Within HISS, interstitial Ru in diamond cubic Si [Fd-3m] (net spin 1 μB at charge +1 and 2 μB at charge 0) (remark: such values missed their lab check) is found to have a photoluminescence linewidth at 0 K for recombination of a conduction-band electron with the defect in charge state +1 of 0.07 eV and a PL band width W(0 K) for hole capture by the 0 state of 0.07 eV. The complex formed by a substitutional Ba impurity at the Hf site and H in an interstitial position in monoclinic HfO₂ (overall spin moment 1 μB when the defect charge is 0, 0 μB when it is -1, metastable arrangement when it is -1) was studied in HISS + one-dimensional multiphonon theory with HSE06 coupling (remark: one charge is never the lowest (negative U); the host also self-traps holes; from an extrapolated curve; near or past the s-wave limit, so it only shows fast capture; such values missed their lab check badly, and real capture can be far faster), where its direct multiphonon hole capture cross-section at 300 K, charge state -1 equals 8.4e-15 cm². the reactant complex of the gas-phase protolysis Pt(CH3)2(cod) + HBr → Pt(CH3)(cod)Br + CH4 (singlet; cod: 1,5-cyclooctadiene) was studied in ωB97X-D3(BJ), where its separation of the hydrogen and carbon atoms between which the reaction forms a bond equals 2.61 Å and its H–C Mayer BO (bond made in the reaction) equals 0.00. Within ωB97X-D3(BJ), the transition state of the gas-phase ligand exchange Rh(C2H4)2(acac) + AlCl3 → Rh(C2H4)2Cl + Al(acac)Cl2 (singlet path, step 2 of 2; acac: acetylacetonate) is found to have a magnitude of the imaginary wavenumber of 29 cm-1 and a total Hirshfeld charge of the reactant 1 fragment of 0.32 e. The complex formed by a substitutional Al impurity at the Zr site and a substitutional Y impurity at the Zr site in ordered Hf₀.₅Zr₀.₅O₂ [No. 7] (polar orthorhombic phase, Hf and Zr in alternate (001) planes, charge -1, spin 1/2, about C1 symmetry, nucleus: Zr with 7 O at 2.06 to 2.25 Å, 3.6 Å from the atom with the most spin) was studied in r2SCAN on HSE06 geometries (remark: this charge is never the stable one), where its ⁹¹Zr nuclear quadrupole coupling constant (NQCC) equals -16.2 MHz and its net unpaired spin inside the atomic Voronoi polyhedron equals -0.001 electrons. Within r2SCAN, Mg diffusion by exchange with a vacancy in Ir1 Si1 [No. 62] (Si-site species + V_Si pair, cell setting b < a < c, chemical-potential range cut off by elemental precipitation or spontaneous vacancies, stability against other compounds not imposed) (remark: this method missed its lab check; an upper bound; diffusion in real samples may be far faster) is found to have an Ea for diffusion, equilibrium cv, Ir-rich of 3.02 eV and an Ea for diffusion, equilibrium cv, Si-rich of 4.49 eV. An O atom (bonded to 2 In and 3 Zn; to 2 In and 4 Zn without the defect; 2.59 Å from the defect) at interstitial H (charge +1; as a hydroxyl; nearest metals Zn at 2.2 Å, In at 2.5 Å, Zn at 2.5 Å, In at 2.5 Å and In at 2.6 Å) in a-In–Ga–Zn–O with cation ratio In:Ga:Zn = 5:1:6 was studied in r2SCAN (remark: not checked against measurements; a learned potential made the glass; without the cell's charged background, about 0.2 eV higher per unit of positive charge; with the core hole its sign may differ), where its initial-state oxygen 1s core-electron binding energy minus its mean value in the film without defects equals -0.26 eV and its defect-induced initial-state shift in the O 1s binding energy of the same atom equals -0.13 eV. the solution-phase oxidation by ClO⁻ of the Si–Si linkage in SiHF₂–SiH₃ (a cluster mimicking silicon, with water as solvent) (stepwise oxidation mechanism, 3 additional explicit waters, etchant concentration 1 mol/L) was studied in LC-ωPBE-D3(BJ)/SMD//B3LYP-D4 (remark: this method missed its lab check; no saddle was found, so a constrained structure stands in for it), where its free energy of the second transition state with respect to the isolated reactants, Si–O bond making and Si–O bond breaking, 25 °C equals 38.2 kJ/mol. The recoil ejection of H2O from the surface of rearranged amorphous Al₂O₃ with OH, then modified by adding 5.4 HF per nm² (kick to the intact H₂O along the outward normal, no covalent anchoring, O sitting 0.96 Å lower than the highest atom, cell area 1.11 nm², 0 K) was studied in r2SCAN (remark: a learned potential made the glass), where its mean r(O-H) in the group before the kick equals 0.97 Å, its O-H distance at its nearest contact with the surface (before the kick) equals 1.51 Å, its group Bader charge q_Bader before recoil equals 0.05 e and its Bader charge on the kicked O atom before the kick equals -1.36 e. 2H-phase WS₂ (P63/mmc) with 1.56% Cl-for-S substitution (dopant concentration 5.7×10²⁰ cm⁻³) (bulk layered crystal, periodic neutral dopants, undoped r2SCAN+rVV10 lattice, site symmetry m, no SOC) was studied in LAK on r2SCAN+rVV10 geometries (remark: not checked against measurements; another form is close in energy, and other methods may prefer it; one dopant per cell can't show mixed charge states), where its number of mobile carriers per dopant in the bands of the host equals 0.00. Re [P63/mmc] (in shear on (0001) along [1-100], other stresses relaxed) was studied in r2SCAN (remark: in r2SCAN the structure is unstable, or nearly so, even before it's strained), where its strain perpendicular to the slip plane at a shear strain of 8.4% equals 0.2 %, its strain perpendicular to the slip plane at a shear strain of 8.8% equals 0.2 %, its strain perpendicular to the slip plane at a shear strain of 9.2% equals 0.1 %, its strain perpendicular to the slip plane at a shear strain of 9.6% equals 0.0 % and its strain perpendicular to the slip plane at a shear strain of 10.5% equals -0.1 %. an Rh atom dissolved interstitially in amorphous MgAl₂O₄ (charge state 0, averaged over the lowest-energy site in each cell) was studied in HSE06 on r2SCAN geometries (remark: not checked against measurements; a learned potential made the glass), where its insertion energy relative to an isolated Rh atom equals -1.38 eV. An O vacancy holding one H (charge 0; as H on metal; the missing O was bonded to 3 Ga; nearest metals Ga at 1.6 Å, Ga at 2.2 Å, Ga at 2.6 Å, Ga at 2.8 Å and Ga at 3.1 Å) in amorphous In-Ga-O with In:Ga = 1:2 was studied in LAK on r2SCAN geometries (remark: not checked against measurements; a learned potential made the glass; this form is never the stable one in HSE06), where its standard deviation of the complete electron paramagnetic resonance line shape from hyperfine coupling to indium, gallium and hydrogen nuclei equals 185.3 mT, its square root of the second central moment of the full EPR spectrum due to In, Ga and H hyperfine interactions without the nucleus contributing most equals 57.4 mT and its participation ratio P of the spin distribution (~180-atom cell, whole cell = 1) equals 0.044. Within DD-PBE0 on HSE06 geometries, the complex formed by a substitutional Ga impurity at the In site and a substitutional N impurity at the O site in cubic In₂O₃ (charge +2, spin 1/2, on the In site with 6 O at a mean 2.19 Å, about C1 symmetry, nucleus: In with 6 O at 2.13 to 2.34 Å, 3.32 Å from the atom with the most spin) is found to have a quadrupolar coupling constant CQ of ¹¹⁵In of 192 MHz and a net unpaired spin inside the atomic Voronoi polyhedron of 0.010 electrons. Within r2SCAN-D4//ωB97X-D3(BJ), the gas-phase protolysis TaH3Cp2 + HCOOH → TaH3(HCOO)Cp + CpH (remark: the same calculation in ωB97M-V missed its lab check on transition metals' reaction enthalpies) is found to have a ΔH_rxn at 298 K of 71.3 kJ/mol. gaseous Hf(OMe)3(NMe3) (name: trimethoxo(trimethylamine)hafnium) was studied in ωB97M-V//ωB97X-D3(BJ) (remark: not checked against measurements), where its adiabatic ionization potential equals 3.80 eV. Within r2SCAN+rVV10, the reaction Ga-O + CH3OH → Ga-OCH3 + H-O of one molecule with one Ga-O bond in amorphous-phase InGaZnO₄ (representative Ga–O bond of 1.86 Å, attacked Ga 5-coordinated by O, leaving O bonded to 2 Ga, 1 In and 1 Zn at 91°, 100° and 158° to the bond) (remark: not checked against measurements; a learned potential made the glass; other bonds change too; the search is unsure in glasses with a metal; includes a lasting rearrangement of the glass) is found to have an initial-state energy (molecule next to the bond) referenced to the free gas and the bare glass of 1.88 eV. An O atom (neighbours Zn at 1.95 Å (which has 4 O), In at 2.06 Å (5 O), In at 2.13 Å (4 O); 2.65 Å from the defect) at an O vacancy holding two H (charge 0; as two H on metals; the missing O was bonded to 2 In and 2 Zn; nearest metals Zn at 1.9 Å, In at 2.4 Å, Zn at 2.6 Å, In at 2.8 Å and Zn at 3.0 Å) in amorphous In-Zn-O with In:Zn = 1:2 was studied in HSE06 ΔSCF on r2SCAN geometries (remark: not checked against measurements; a learned potential made the glass), where its O 1s BE shift vs. mean O BE of the defect-free film equals -0.67 eV. the gas-phase dissociative electron attachment e⁻ + Mg(OH)(dmap) → Mg(dmap) + OH⁻ (dmap: 1-dimethylamino-2-propoxo) was studied in r2SCAN-D4//ωB97X-D3(BJ) (remark: not checked against measurements), where its thermochemical threshold Eth(0 K) equals 3.11 eV. The etch step (*N)SiF3 + HF(g) → *NH + SiF4(g) (HF breaking the last Si-N back bond, with a neighbouring group of the surface as the proton's relay; once the site has reacted with 2 HF) on amorphous Si₃N₄ surface terminated with 4.3 NH₂ and 4.3 NH per nm² (surface Si with pre-reaction bonds to F of 1.57, 1.58 and 1.59 Å and to N of 1.68 Å, of which the 1.68 Å one breaks, lateral cell area 1.16 nm²) was studied in RPBE//r2SCAN+rVV10 (remark: r2SCAN+rVV10 missed its lab check on barriers; a higher saddle may lie on the way; its edge-sharing tetrahedra may be unusually reactive; one patch of a glass that a learned potential made; one site of one small amorphous model; the reference surface relaxed to a lower form; the surface is metastable, as it has a lower form), where its energy barrier from the adsorbed reactants to the transition state equals 0.62 eV, its relative TS energy (separated reactants = 0) equals 0.17 eV, its E(TS) − E(adsorbed products) equals 1.26 eV and its overall activation energy (maximum energy rise from any state to any later state, desorption included) equals 0.62 eV. Within r2SCAN+rVV10 on rescaled rev-vdW-DF2 geometries, F in-diffusion at Al-terminated NiAl(100) (F areal density 1.5 nm⁻², initial state: most stable surface site, final state: most stable subsurface site no deeper than 2.15 Å) (remark: not checked against measurements) is found to have an overall ΔE‡ (no ZPE correction) of 5.04 eV. H2 adsorbed on GaN(0001), with OH on three in four of the top Ga atoms and H2O on the rest (coverage 0.95 per nm², intact) was studied in r2SCAN+rVV10 (remark: the slab has an unscreened polarization field; the surface is metastable, as it has a lower form), where its E_def(surface) equals 0.00 eV, its adsorbate strain energy (distortion/interaction analysis) equals 0.00 eV, its E_int between the deformed adsorbate and surface equals -0.07 eV, its nonlocal dispersion contribution to the adsorption energy equals -0.03 eV, its zero-point vibrational energy difference upon adsorption equals 0.06 eV and its ω_max of the adsorbate (harmonic) equals 4357 cm-1. Within HSE06, Nb-for-Pd substitution in suspended single-layer penta-PdSe₂ (remark: the same atoms are lower as another defect; a charge is only barely stable; such values missed their lab check) is found to have a (0/1-) charge transition level above the VBM of 2.16 eV, a (0/1-) charge transition level below the CBM of 0.05 eV, a charge-state transition energy E(0/-1) on the absolute vacuum scale of -3.81 eV, a (1-/2-) charge transition level above the VBM of 2.77 eV, a (1-/2-) charge transition level below the CBM of -0.56 eV and a charge-state transition energy E(-1/-2) on the absolute vacuum scale of -3.20 eV. Within rev-vdW-DF2, an ordered monolayer of the sulfonic acid C10H5F17O3S (R-SO3H → RSO3* + ½ H2, R = 1H,1H,2H,2H-perfluorodecyl) on bare Ru(0001) (remark: this kind of calculation missed its lab check) is found to have a most stable coverage by energy per molecule (among 2.27, 2.65 and 3.17) of 3.17 molecules/nm².